Simulation summary

Compound & Space group & Case & Method & Remark & Result & experiment \\
\hline
HfH2Te & R3m & - & r²SCAN+rVV10 & - & K$_0$ 99 GPa & - \\
Ge2TeSe & Pm & - & r²SCAN+rVV10 & - & shear modulus of elasticity 25 GPa; modulus of elasticity in tension 61 GPa & - \\
Ti2AlGe3 & Amm2 & - & r2SCAN meta-GGA & - & atomic volume 15.8 Å3/atom & - \\
CuCd$_2$GaSe$_2$S$_2$ & Cm, #8 & - & r²SCAN+rVV10 & - & magnetic moment per atom 0.00 μB/atom & - \\
ZrGe & Pnma & - & r2SCAN meta-GGA & - & r2SCAN resistivity of a square wire of width 8 nm at 300 K, including any spin-orbit correction 69.9 uOhm cm; Drude relaxation time at 300 K (r2SCAN, with any spin-orbit correction) 32.1 fs; Ziman resistivity ρ$_e$-ph at T = 77 K (r²SCAN plus SOC correction, if any) 3.69 uOhm cm; plasma frequency (r2SCAN, with any SOC correction) 2.37 eV; r2SCAN phonon-limited temperature coefficient of resistivity α at 300 K with any correction for spin-orbit coupling 0.370 % per K; maximum-to-minimum directional resistivity ratio from r2SCAN with any spin-orbit coupling correction 1.14 & - \\
Mn$_8$Ir & I4/mmm, #139 & (210) surface plane & r2SCAN meta-GGA & - & surface energy 2.00 J/m^2 & - \\
CaPbTi$_2$O$_6$ & Amm2, #38 & - & HSE06 hybrid DFT & - & maximum phonon frequency ω$_{max}$ at Γ (HSE06, no NAC) 847 1/cm; IR intensity of the strongest mode (HSE06) 3424 km/mol per formula unit; ΣI_IR/V (all modes, HSE06) 99.77 km/mol per Å³; fraction of the total IR intensity in the strongest line (HSE06) 27 %; position of the strongest IR peak (HSE06) 290 1/cm & - \\
Zr$_3$TiN$_4$ & R$\bar{3}$m, #166 & (01$\bar{1}$8) surface plane & DFT (PBEsol) & - & surface energy 1.54 J/m^2 & - \\
Ti$_2$B$_3$ & Cmcm, #63 & - & r2SCAN meta-GGA & - & root-mean-square band velocity at E$_F$ 4.59 10⁵ m/s; plasma frequency along the a axis 3.57 eV; ω$_p$ (E ∥ b) 3.65 eV; plasma energy along the c direction 4.62 eV & - \\
TiSi2O6 & C2/c & - & r2SCAN meta-GGA & - & magnetic moment per atom 0.00 μB/atom & - \\
Y2Ni2Sn & Immm & (011) surface, no spin & r²SCAN+rVV10 & - & surface energy 1.55 J/m^2 & - \\
Ti$_4$SiN$_2$ & Cmcm, #63 & - & r2SCAN meta-GGA & - & r2SCAN resistivity of a square wire of width 8 nm at 300 K, including any spin-orbit correction 37.1 uOhm cm; Drude relaxation time at 300 K (r2SCAN, with any spin-orbit correction) 11.2 fs; electron-phonon resistivity at 77 K in the Ziman approximation 3.74 uOhm cm; plasma frequency (r2SCAN, with any SOC correction) 3.04 eV; r2SCAN phonon-limited temperature coefficient of resistivity α at 300 K with any correction for spin-orbit coupling 0.433 % per K; maximum-to-minimum directional resistivity ratio from r2SCAN with any spin-orbit coupling correction 3.40 & - \\
Al$_2$S$_3$ & R$\bar{3}$m, #166 & - & HSE06+D3 & - & theoretical band-gap energy 1.78 eV & Al2S3 (P61): band gap 4.1 eV \\
Na$_4$Fe(P$_3$O$_9$)$_2$·2H$_2$O & P$\bar{1}$, #2 & - & r²SCAN+U & the magnetic order is undecided & largest atomic magnetic moment 3.50 Bohr magnetons; saturation magnetic polarisation J$_s$ 0.11 T; lowest energy among non-FM spin configurations, referenced to FM 0.0 meV per magnetic atom & - \\
Li2EuSiS4 & I-42m & - & r2SCAN meta-GGA & the magnetic order is undecided & largest atomic magnetic moment 6.88 Bohr magnetons; saturation magnetic polarisation J$_s$ 0.51 T; lowest energy among non-FM spin configurations, referenced to FM 0.0 meV per magnetic atom & - \\
Zr$_2$Se$_3$S$_3$ & Pm, #6 & - & r²SCAN+rVV10 & - & static relative permittivity 10.9 & - \\
Ca$_2$AlGe & Amm2, #38 & - & r2SCAN meta-GGA & - & root-mean-square band velocity at E$_F$ 4.85 10⁵ m/s; plasma frequency along the a axis 1.68 eV; ω$_p$ (E ∥ b) 3.89 eV; plasma energy along the c direction 1.35 eV & - \\
EuTm2O4 & Pnma & - & r2SCAN meta-GGA & - & crystal density 9.51 g cm⁻³; decomposition energy (negative if stable) 5 meV per atom & - \\
CaFe$_3$Ti$_4$O$_{12}$ & Im$\bar{3}$, #204 & - & r²SCAN+U & - & K$_0$ 217 GPa & - \\
Sr2ZnIrO6 & I4/m & - & r²SCAN with the gap of HSE06, with independent particles & - & extinction coefficient k of the film at 193 nm 1.07; index of refraction of the film at 193 nm 2.36; thickness needed to block 193 nm light to OD 3 96 nm & - \\
Sm$_3$WO$_6$(BO$_3$) & P6$_3$, #173 & - & r²SCAN+rVV10 & - & K$_0$ 144 GPa & - \\
CaTiGeO$_5$ & C2/c, #15 & - & r²SCAN, harmonic & - & lowest optical phonon frequency ω$_{opt}$(Γ) in r2SCAN (< 0 if imaginary) -89 1/cm; ω$_{max}$(Γ) (r2SCAN, no LO-TO splitting) 882 1/cm; lowest r2SCAN vibrational frequency among modes that double the unit cell (negative for an imaginary mode) -85 1/cm; softest unstable phonon frequency calculated with the r2SCAN functional (negative, or 0 if there is none) -89 1/cm; phonon cutoff frequency from r2SCAN 889 1/cm & - \\
YAgO$_2$ & P6$_3$/mmc, #194 & - & HSEsol, of the electrons alone, at long wavelengths & - & birefringence magnitude 0.072; optical index n 2.076 & - \\
Ca$_2$Ta$_2$O$_7$ & Fd$\bar{3}$m, #227 & - & HSE06 hybrid DFT & - & lattice contribution to the a-axis thermal conductivity at 300 K (HSE06 + BTE) 3.20 W m⁻¹ K⁻¹; b-axis lattice thermal conductivity at 300 K (HSE06, phonon BTE) 3.20 W m⁻¹ K⁻¹; HSE06 lattice thermal conductivity κ$_{lat}$ in the c direction at 300 K from the phonon Boltzmann equation 3.20 W m⁻¹ K⁻¹; mean free path above which phonons carry half of the heat at 300 K (Boltzmann transport, HSE06) 12.4 nm; κ$_L$,avg (300 K, isotopically pure, BTE, HSE06) 3.21 W m⁻¹ K⁻¹; proportion of heat-carrying phonon scattering due to 4-phonon interactions at 300 K (Peierls-Boltzmann equation, HSE06 hybrid functional) 18.4 % & - \\